Simulation summary

[r2SCAN on r2SCAN+rVV10 geometries] clean MgO(100), surface O atom (bonded to H and 5 Mg; donating an H bond to Br; 0.1 Å above the adsorbate-free surface's top heavy atom) beside reacted HBr (split into Br (on Mg) and H (on O)), at a coverage of 0.71/nm² (remark: other products may be lower): Bader charge on O in the ground state = -1.58 e, Bader charge on core-ionised O, counting the hole's positive charge = -0.96 e
[DFT (r2SCAN)] wurtzite ZnO (space group P63mc), Si on Zn's site next to Sn on Zn's site, charge +2, atom: O with 1 Si at 1.62 Å and 2 Zn at 2.05 Å, 1.6 Å from the defect: ground-state Bader charge of O = -1.51 e, shift in the QTAIM atomic charge of O from its value in the defect-free crystal = -0.24 e
[r2SCAN on r2SCAN+rVV10 geometries] O(2×1)/Mo(110) with threefold-hollow adsorption at θ_O = 0.5, surface O atom (bonded to 3 Mo, and to Hf of the adsorbate; 0.1 Å above the adsorbate-free surface's top heavy atom; one of 2 alike) beside reacted Hf(NMe2)4 (split into C6H18HfN3 (on Mo and O) and C2H6N (on Mo)), at a coverage of 0.89/nm² (remark: other products may be lower): Bader charge on O in the ground state = -1.21 e, Bader charge on core-ionised O, counting the hole's positive charge = -0.81 e, CLS_max − CLS_min for O 1s over like atoms (initial state) = 0.22 eV
[r2SCAN on r2SCAN+rVV10 geometries] hydroxylated m-HfO2(-111) with terminal and bridging OH coverages of 2.3 and 2.3 nm⁻², surface O atom (bonded to 3 Hf, and to Cl of the adsorbate; 1.1 Å below the adsorbate-free surface's top heavy atom) beside intact adsorbed ClF3, at a coverage of 0.76/nm² (remark: partly dissociated, with a bond stretched by over 18%; at best metastable, as a reacted form is lower): Bader charge on O in the ground state = -1.07 e, Bader charge on core-ionised O, counting the hole's positive charge = -0.70 e
[r2SCAN on r2SCAN+rVV10 geometries] (101) face of alpha-cristobalite SiO2 with 2.4 O-bound trimethylsilyl groups and 2.4 OH groups per square nanometre, O atom (in C5H2F6O2; bonded to C, and to Si of the surface; accepting an H bond from O) of reacted hexafluoroacetylacetone (enol) (turned into C6H5F6O2 (with CH3 from the slab, on Si)), at a coverage of 0.61/nm² (remark: one of several forms of this termination; other products may be lower): Bader charge on O in the ground state = -1.39 e, Bader charge on core-ionised O, counting the hole's positive charge = -0.80 e, gain in QTAIM electron population of the adsorbate due to the core hole (exaggerates the charge transfer) = 0.33
[r2SCAN on r2SCAN+rVV10 geometries] clean (110) surface of tungsten, O atom (bonded to Mo, and to 3 W of the surface) of intact adsorbed MoO2Cl2, at a coverage of 0.88/nm² (remark: partly dissociated, with a bond stretched by over 18%; at best metastable, as a reacted form is lower): Bader charge on O in the ground state = -1.20 e, Bader charge on core-ionised O, counting the hole's positive charge = -0.81 e, gain in QTAIM electron population of the adsorbate due to the core hole (exaggerates the charge transfer) = 0.73
[DFT (r2SCAN)] rutile TiO2, H-H pair (H_i–H_i), q = +2: net Bader charge of one oxygen atom located 0.9 Å from the centre of the defect = -1.32 e, net Bader charge of one titanium atom located 1.8 Å from the centre of the defect = 2.31 e, net Bader charge of one oxygen atom located 2.1 Å from the centre of the defect = -1.31 e, net Bader charge of one titanium atom located 2.2 Å from the centre of the defect = 2.32 e, net Bader charge of one oxygen atom located 2.2 Å from the centre of the defect = -1.19 e, net Bader charge of one oxygen atom located 2.3 Å from the centre of the defect = -1.17 e
[DFT (r2SCAN)] InGaZnO4 (space group #10), N-Al pair (N_O–Al_Zn), Ga and Zn in ordered rows, defect charge 0, O site: O–Ga 1.89–1.90 Å (×2), O–Zn 1.99–2.34 Å (×2): average net Bader charge of 3 oxygen atoms at a distance of 2.1 Å from the defect centre = -1.44 e, average net Bader charge of 2 gallium atoms at a distance of 2.4 Å from the defect centre = 1.81 e, net Bader charge of one zinc atom located 2.4 Å from the centre of the defect = 1.25 e, net Bader charge of one oxygen atom located 2.9 Å from the centre of the defect = -1.38 e, average net Bader charge of 2 oxygen atoms at a distance of 3.4 Å from the defect centre = -1.30 e, average net Bader charge of 2 oxygen atoms at a distance of 3.5 Å from the defect centre = -1.30 e
[DFT (r2SCAN)] monoclinic ZrO2 (space group P21/c), Y on Zr's site, charge -1, atom: O with 2 Zr at 2.00 to 2.10 Å and 1 Y at 2.18 Å, 2.2 Å from the defect: ground-state Bader charge of O = -1.31 e, shift in the QTAIM atomic charge of O from its value in the defect-free crystal = -0.01 e
[DFT (r2SCAN)] cubic Y2O3 (space group Ia-3), Cl on O's site, charge +1, atom: O with 4 Y at 2.14 to 2.36 Å, 4.7 Å from the defect: ground-state Bader charge of O = -1.45 e, shift in the QTAIM atomic charge of O from its value in the defect-free crystal = 0.02 e
[DFT (r2SCAN)] α-Al2O3, substitutional Li on the Al site, q = -2: average net Bader charge of 3 oxygen atoms at a distance of 1.9 Å from the defect centre = -1.65 e, average net Bader charge of 3 oxygen atoms at a distance of 2.2 Å from the defect centre = -1.65 e, average net Bader charge of 4 aluminum atoms at a distance of 2.7 Å from the defect centre = 2.51 e, average net Bader charge of 3 aluminum atoms at a distance of 3.1 Å from the defect centre = 2.51 e, average net Bader charge of 2 oxygen atoms at a distance of 3.2 Å from the defect centre = -1.68 e
[r2SCAN on r2SCAN+rVV10 geometries] clean (111) surface of iridium, O atom (bonded to C) of intact adsorbed CoCp(CO)2, at a coverage of 0.98/nm² (remark: partly dissociated, with a bond stretched by over 18%; at best metastable, as a reacted form is lower): Bader charge on O in the ground state = -1.15 e, Bader charge on core-ionised O, counting the hole's positive charge = -0.74 e, gain in QTAIM electron population of the adsorbate due to the core hole (exaggerates the charge transfer) = 0.88